Ca2LaSbN in P4/mmm by r²SCAN => colour CIELAB (L*) 52, colour CIELAB (a*) -3, colour CIELAB (b*) -15, colour CIELAB (C*) 15
BiSc2Y2P in #107 by r²SCAN => elastic constant (C11) 121 GPa, elastic constant (C12) 49.8 GPa, elastic constant (C13) 48.9 GPa, elastic constant (C33) 138 GPa, elastic constant (C44) 48.2 GPa, elastic constant (C66) 69.4 GPa
CaScIn2 in Fm-3m by r²SCAN => interband ε2 (3 eV) 14, interband ε2 (5 eV) 7.0
PtYbGe in #62 by r²SCAN => elastic constant (C11) 143 GPa, elastic constant (C12) 71.2 GPa, elastic constant (C13) 76.6 GPa, elastic constant (C22) 208 GPa, elastic constant (C23) 110 GPa, elastic constant (C33) 191 GPa